Calculated properties

Calculations on W substituting for Hf (4-fold site) in Hf3NbCN2 (I4mm) (1 in 15) with r²SCAN yield a lattice parameter a of 4.497 Å, a c lattice constant of 9.056 Å, a mean dopant–neighbour distance over the 4 closest atoms of 2.227 Å and a relative change in volume per atom of -1.113 %.

With r²SCAN, we obtain for V2GaSi3 (Fdd2) (remark: doubtful: the reference from which the result counts may be unsound) a mixing energy relative to VGa2 and VSi2 in the Fddd structure of -31.51 meV/atom.

With r2SCAN+SOC, we obtain for a substitutional In impurity at the Pt site in alpha-Pt2Si (1 out of 16) a substitution energy E_sub of 2.5 eV.

With rev-vdW-DF2, we obtain for a neutral Mg monovacancy (site 1 of 3) in CdMg3CsAs3 (Pmm2, no. 25) (supercell of 32 atoms) a computed widest gap in the density of states around EF of 1.064 eV and a computed HOMO-LUMO energy gap ΔEHL of 0.000 eV.

Calculations on the neutral Zr self-interstitial in Ga2InZr2 (P4/mbm, no. 127) (supercell size: 30 atoms, reference: pure elements) with vdW-DF3-opt1 (remark: doubtful: it includes the strain energy of another functional's geometry) yield a formation energy E_f of -0.2 eV.

Calculations on Cd5STe4(100) surface (Imm2, no. 44) (4.5 Å thick film) with HSE yield a computed min. direct gap of 2.813 eV.

With HSE, we obtain for a neutral Mg-on-Hf antisite in MgHfO3 (R-3) (70-atom cell, from the pure elements) (remark: doubtful: it includes the strain energy of another functional's geometry) a formation energy E_f of 8.9 eV.

Calculations on Rh3Ir2(010) surface (P21/m, no. 11) (5.7 Å thick film) with TM yield a workfunction of 5.2 eV.

With rMS-RPBEl, we obtain for the (001) surface of USb (Fm-3m) (9.1 Å film) a DOS near EF (about ±0.2 eV) of 1.776 states/eV per atom, a spin polarization P close to the Fermi level of 80.18 % and a maximum local spin moment of 2.498 μB.

With GGA-PBEsol, we obtain for GaZnPdRh (P4mm, no. 99) a K0 of 187 GPa.

Calculations on MoW2Nb2(110) surface (Fmm2, no. 42) (9.1 Å thick film) with vdW-DF3-opt2 (remark: doubtful: it includes the strain energy of another functional's geometry) yield a surface energy of 3.2 J m-2.

Calculations on Al3AgCuSc (P63/mmc, no. 194) with WC yield a DOS near EF (about ±0.4 eV) of 0.321 states/eV per atom.

With r²SCAN, we obtain for ScBaTe3 (C2/m, no. 12) (remark: doubtful: it relaxed to a cell whose proportions differ from the given one's by over 8%) a computed min. direct gap of 1.502 eV.

Calculations on In2AuPd8(001) surface (C2/m, no. 12) (6.0 Å thick film) with GGA-PBEsol yield a surface energy of 1.6 J m-2.

Calculations on a (100) film of Sc4GeS3 (about 8 Å thick, with In for the outermost Sc) with SG4 yield a DOS near EF (about ±0.2 eV) of 0.304 states/eV per atom.

Calculations on a neutral Hf monovacancy in HfBiCuS4 (Imma, no. 74) (supercell of 28 atoms) with r²SCAN (remark: doubtful: the moment doesn't fit the electron count, so bands are partly filled on this k-mesh) yield a total spin moment per cell of 1.791 μB and a maximum local spin moment of 0.178 μB.

Calculations on Zn5Cu6Ge(001) surface (P2/m, no. 10) (12.7 Å thick film) with PET-OMat-S (machine-learned potential) yield a surface energy of 1.0 J m-2.

Calculations on AuPdLaCa (F-43m, no. 216) with GGA-PBEsol yield a K0 of 71 GPa.

With GGA-PBEsol, we obtain for a substitutional Sn impurity at the In site in In2Zr9Sc (P4/mmm, no. 123) (1 out of 4) a substitution energy E_sub of -0.6 eV.

With SevenNet-l3i5 (machine-learned potential), we obtain for ZrPtNi4 (F-43m) a Voigt–Reuss–Hill shear modulus of 73.34 GPa, an aggregate Young's modulus Y (VRH) of 196.8 GPa, a C11 of 294.0 GPa, a C12 of 164.5 GPa, a C44 of 79.69 GPa and a Poisson's ratio (Hill) of 0.342.

Calculations on Zn3Pt(100) surface (I4/mmm, no. 139) (9.3 Å thick film) with v2-sregTM yield a DOS near EF (about ±0.2 eV) of 0.278 states/eV per atom.

Calculations on Cd3Mg2S4Te(11-20) surface (R3m, no. 160) (8.3 Å thick film) with r2SCAN+rVV10 yield an E_vac − E_VBM of 6.0 eV.

With GGA-PBEsol, we obtain for Sr2Ta2O7 (C2/m) a computed min. direct gap of 4.663 eV. In experiments on Sr2Ta2O7 (Cmcm), the band gap is 4.6 eV (powder).

Calculations on a 2D slab of Bi2Sb4Se4Te5 (Cm, no. 8) (1-layer) with HISS yield a computed min. direct gap of 1.188 eV.

With PET-MAD-S 1.6 (machine-learned potential), we obtain for the (11-20) surface of InGaPSb (P3m1) (8.4 Å film) a surface energy of 0.3 J m-2.

Calculations on Pb substituting for Sb (site 1 of 2) in SnSb4Te7 (P-3m1) (1 in 12) with rMS-RPBEl (remark: doubtful: it includes the strain energy of another functional's geometry) yield a substitution energy E_sub of -0.3 eV.

Calculations on a neutral Zr monovacancy (13-fold site) in Zr3Te2 (I4/mmm, no. 139) (supercell of 25 atoms) with r2SCAN+D3(BJ) yield an average outward movement of the atoms coordinating the defect site of -0.042 Å and a maximum host-atom displacement of 0.248 Å.

With r²SCAN, we obtain for a substitutional Si impurity at the Ga site (site 1 of 3) in a sheet of Ga3InSe4 (with 5.56% silicon) a thickness d from the bottommost to the topmost atom of 5.054 Å, a mean dopant–neighbour distance over the 4 closest atoms of 2.417 Å and a per-atom area change ΔA/A0 of 0.657 %.

With vdW-DF-C09, we obtain for a neutral interstitial N atom in InSc4C2S (P-6m2, no. 187) (supercell size: 32 atoms, reference: pure elements) (remark: doubtful: it includes the strain energy of another functional's geometry) a formation energy E_f of -1.2 eV.

Calculations on a substitutional Al impurity at the Ge site (site 1 of 3) in Nb3Ti3Ge4 (C2, no. 5) (1 out of 12) with N12 (remark: doubtful: it includes the strain energy of another functional's geometry) yield a substitution energy E_sub of 1.1 eV.

Calculations on a (110) film of MgTaPt2 (about 12 Å thick, with Cd for the outermost Mg) with GGA-PBEsol yield a ⟨dNN⟩ of 2.747 Å, a thickness d from the bottommost to the topmost atom of 10.91 Å and a separation between a replacement atom and the closest atom in the rest of the thin film of 2.907 Å.

With r²SCAN, we obtain for HgSbTeI(010) surface (Cm, no. 8) (6.4 Å thick film) an E_vac − E_VBM of 5.2 eV.